First-principles data

r²SCAN gives Ir6FeTi5 (Immm) a per-atom electron population of the occupied Ti(3d) states of 2.8, an occupied Ti 3d band center relative to the Fermi level of -2.99 eV, a per-atom electron population of the occupied Fe(3d) states of 6.6, an occupied Fe 3d band center relative to the Fermi level of -2.91 eV, a per-atom electron population of the occupied Ir(5d) states of 8.0 and an occupied Ir 5d band center relative to the Fermi level of -3.56 eV.

r²SCAN predicts that Ag3AsS4 (Pmn21) has an electric field gradient Vzz at As of -0.33 ×10²¹ V/m², a ηQ(As) of 0.24, an absolute value of the nuclear quadrupole coupling constant of arsenic of 2.51 MHz and an As NQR frequency ν_NQR (highest line) of 1.27 MHz.

r²SCAN+rVV10 gives CdCl2 (P-3m1) an average electron effective mass of 0.38 m_e.

r²SCAN predicts that tin-119 Mössbauer spectra of SnAlBa (P-6m2) has an isomeric shift of Sn referred to CaSnO3 or SnO2 of 1.76 mm/s, a quadrupole splitting ΔEQ of Sn of 0.39 mm/s, an electric field gradient Vzz at Sn of -4.67 ×10²¹ V/m² and a ηQ(Sn) of 0.00.

r²SCAN+rVV10 predicts that InTl2KBr6 (R-3) has an average electron effective mass of 2.20 m_e.

r²SCAN+rVV10 predicts that Ti2PdSe6 (C2/m) has a L* (CIELAB colour) of 67, an a* of 0.00, a CIE 1976 b* coordinate of -2 and a chroma C* of 2.

r²SCAN+rVV10 predicts that RhTe6Cl3 (R-3c) has an E_above_hull of 0.0 meV atom⁻¹, an E_coh of 2.97 eV/atom, a ρ of 5.58 g/cm³ and a formation energy per atom including spin-orbit coupling of -0.480 eV/atom.

r²SCAN predicts that Mg2CaTeO6 (R3) has a stiffness coefficient c15 of 15.9 GPa.